DFT results

According to r2SCAN+rVV10, Mo₃W₄ (space group No. 139) (-1% [110] uniaxial strain) (remark: doubtful) has a density of states within about 0.2 eV of the Fermi level of 0.442 states/eV per atom.
At the r2SCAN+rVV10 level, Al₆MnPb₂ (space group No. 189) shows a volume of 19.5 Å³ per atom.
At the r2SCAN meta-GGA level, In₂O₇Si₂ (space group No. 11) (+1.5% [100] uniaxial strain) (remark: doubtful) shows a hole mass (harmonic mean over directions) of 3.758 m_e.
According to DFT-LDA, Fe3Sn2Ge (space group P6/mmm) (spins 120° order) (remark: doubtful) has a density of states within about 0.2 eV of the Fermi level of 1.239 states/eV per atom.
At the r2SCAN meta-GGA level, HfPd (space group No. 129) (biaxially strained by +1.5% in the (110) plane) shows a volume of 18.5 Å³ per atom.
At the DFT (PBEsol) level, YLuAg4O8 (space group I-4) shows a formation energy of -1.42 eV per atom.
According to r2SCAN meta-GGA, AuRh₇ (space group No. 225) has a lattice constant a of 7.682 Å, a density of 13.44 g/cm³, a mean distance to the nearest neighbour of 2.716 Å, a shortest distance from Rh to its first shell of neighbours of 2.716 Å and a longest distance from Rh to its first shell of neighbours of 2.716 Å.
According to r2SCAN meta-GGA, CuMg₂Sc₂ (space group No. 139) has an elastic constant C33 of 63.28 GPa, an elastic constant C44 of 57.00 GPa, a Poisson's ratio (Hill average) of 0.253, a longitudinal speed of sound in a polycrystal of 5.658 km/s, a transverse speed of sound in a polycrystal of 3.252 km/s and an elastic Debye temperature of 391.9 K.
According to PET-MAD-S 1.6 (machine-learned potential), GeHfTi (space group No. 129) has a volume of 17.7 Å³ per atom.
According to r2SCAN meta-GGA, Cu₇Hg (space group No. 225) has a Poisson's ratio (Hill average) of 0.385, a longitudinal speed of sound in a polycrystal of 4.311 km/s, a transverse speed of sound in a polycrystal of 1.867 km/s and an elastic Debye temperature of 268.8 K.
At the SevenNet-0 (machine-learned potential) level, Al₂As₃In (space group No. 44) (-1% [001] uniaxial strain) shows a volume of 25.3 Å³ per atom.
According to DFT (PBEsol), Ga₃In₂P₄Sb (space group No. 8) has an electron effective mass of 0.06 electron masses.
In experiments on unstrained ZrTe2 (P-3m1), the density is 6.38 g/cm³. In experiments on unstrained ZrTe2 (octahedral coordination, P-3m1), a = 3.95, c = 6.63 Å. According to r2SCAN+D3(BJ), 1T-ZrTe2 (space group P-3m1) (-1.6% uniaxial strain along [1-100]) has a lattice constant a of 3.939 Å, a lattice constant c of 6.727 Å, a density of 6.304 g/cm³, a mean distance to the nearest neighbour of 2.890 Å, a shortest distance from Zr to its first shell of neighbours of 2.890 Å and a longest distance from Zr to its first shell of neighbours of 2.901 Å.
At the r2SCAN+rVV10 level, S₆Sn₂Ta (space group No. 148) shows a volume of 22.7 Å³ per atom.
At the HSE06 hybrid DFT level, C₄Ti₃V₃ (space group No. 156) shows a formation energy of -0.67 eV per atom.
At the HSE06 hybrid DFT level, Sr2LuInTe4 (space group P2/m) shows a calculated band gap of 0.39 eV.
At the DFT (PBEsol) level, ScTiPbN (space group P-3m1) (P-3m1 order with 0% unlike pairs) shows a density of states within about 0.4 eV of the Fermi level of 0.486 states/eV per atom.
At the r2SCAN+D3(BJ)+SOC level, LuS₄Ta (space group No. 10) (lattice parameters set to ScTaS₄ values) shows a calculated smallest direct gap of 0.235 eV.
According to HSEsol, Ni₃Se₄V (space group No. 111) has a density of states within about 0.2 eV of the Fermi level of 0.686 states/eV per atom.
At the HSE06+D3(BJ) level, YCu2P2Te2O4 (space group I4/mmm) (remark: doubtful: it includes the strain energy of another functional's geometry) shows a formation energy of -1.17 eV per atom.
According to GAM, As₆Ba₄BiCu₈Sn (space group No. 121) (lattice parameters set to Ba₄Ag₈SnBiAs₆ values) has a calculated band gap of 0.00 eV.
According to r2SCAN meta-GGA, CInTiW (space group No. 186) has a bulk modulus of 173 GPa.
According to r2SCAN meta-GGA, Pt2Ag (space group I4/mmm) has a volume of 15.9 Å³ per atom.
According to HSE06+D3, C₁₆H₁₁ClO (space group No. 1) has a calculated band gap of 3.18 eV.